Task: estimate the rev-vdW-DF2 result for SiBrN(CH3)2 adspecies on the Si termination of C54 TiSi2(111).
Answer: net atoms-in-molecules (AIM) charge of the adsorbate -0.41 e, adsorption-induced work function shift Δφ for a surface area of 1.36 nm² per adsorbate -0.56 eV and highest harmonic vibrational frequency of the adsorbate 3009 cm⁻¹

Q: What does rev-vdW-DF2 give for OH on O-precovered Rh(111) (11.9 O/nm²) (periodic surface cell of 1.01 square nanometres)?
A: The net atoms-in-molecules (AIM) charge of the adsorbate is -0.34 e, the change in work function due to adsorption is -0.32 eV and the highest harmonic vibrational frequency of the adsorbate is 3533 cm⁻¹.

Q: What does rev-vdW-DF2 give for atomic F adsorbed on Al-terminated RuAl(100) precovered with 16.7 F per nm² (1.07 nm² cell) (remark: the surface itself rearranges; the search may have missed a lower arrangement of the layer)?
A: The net atoms-in-molecules (AIM) charge of the adsorbate is -0.90 e, the change in work function due to adsorption is -0.28 eV and the highest harmonic vibrational frequency of the adsorbate is 465 cm⁻¹.

Q: What does rev-vdW-DF2 give for the cyclo[C(CHCH)CHCHCHCHCH] surface species on molybdenum (111)?
A: The net atoms-in-molecules (AIM) charge of the adsorbate is -1.84 e, the adsorption-induced work function shift Δφ for a surface area of 1.2 nm² per adsorbate is -0.46 eV and the highest harmonic vibrational frequency of the adsorbate is 3063 cm⁻¹.

Q: What does r²SCAN+rVV10 give for hexafluoroacetylacetone (enol) adsorbed on amorphous SiO2 with 4.1 OH per nm² (coverage 0.69 per nm², intact) (remark: one small patch, and a learned potential made the glass; the surface is metastable, as it has a lower form)?
A: The net QTAIM charge of the adsorbate is 0.01 e and the adsorption-induced vacuum level shift is 0.10 eV.

Q: What does r²SCAN+rVV10 give for MoCl5 on Si(100)-(2×1) where every dimer carries one NH2 on one atom and one H on the other, the NH2 always on the same side of the row (not dissociated, surface concentration 0.85E14 cm-2) (remark: partly dissociated, with a bond stretched by over 18%; a bond of the surface opens)?
A: The net QTAIM charge of the adsorbate is -1.60 e, the adsorption-induced vacuum level shift is 1.57 eV and the adsorbate spin magnetic moment from Hirshfeld partitioning (absolute value) is 1.00 μ_B.

Q: What does r²SCAN+rVV10 give for ZnCl2 adsorbed on fluorinated bixbyite In2O3(111), with 10.1 F per nm² (coverage 0.56 per nm², intact) (remark: one of several forms of this termination)?
A: The net QTAIM charge of the adsorbate is 0.08 e and the adsorption-induced vacuum level shift is -0.03 eV.

Q: What does r²SCAN+rVV10 give for EtSH adsorbed on bare β-Si3N4(0001) (not dissociated, surface concentration 0.67E14 cm-2) (remark: the surface is metastable, as it has a lower form; at best metastable, as a reacted form is lower in r2SCAN+rVV10)?
A: The net QTAIM charge of the adsorbate is 0.05 e and the adsorption-induced vacuum level shift is -0.86 eV.

Task: estimate the rev-vdW-DF2 result for Ru(Me-amd)2(CO)2 adsorbed on Ru(10-15) precovered with 5.9 CO per nm² (1.69 nm² cell, Me-amd: N,N'-dimethylacetamidinate).
Answer: net atoms-in-molecules (AIM) charge of the adsorbate -0.65 e, change in work function due to adsorption -1.57 eV and highest harmonic vibrational frequency of the adsorbate 3078 cm⁻¹

Q: What does r²SCAN+rVV10 give for Ta(NtBu)(NEt2)3 adsorbed on bare cubic TaN(100), distorted (not dissociated, surface concentration 0.43E14 cm-2) (remark: the thin slab distorts; the surface is metastable, as it has a lower form)?
A: The net QTAIM charge of the adsorbate is -0.48 e and the adsorbate-induced work function change is -0.89 eV.

Q: What does r²SCAN+rVV10 give for (3-aminopropyl)triethoxysilane adsorbed on Si0.5Ge0.5(100)-(2×1), with one H on each dimer atom (not dissociated, surface concentration 0.41E14 cm-2) (remark: one random arrangement of the alloy)?
A: The net QTAIM charge of the adsorbate is -0.01 e and the adsorption-induced vacuum level shift is -0.40 eV.

Task: estimate the r²SCAN+rVV10 result for HfCl4 adsorbed on bare anatase TiO2(001) (coverage 0.78 per nm², intact) (remark: the real surface's reconstruction is left out; a bond of the surface opens).
Answer: net QTAIM charge of the adsorbate 0.04 e and adsorption-induced vacuum level shift 1.26 eV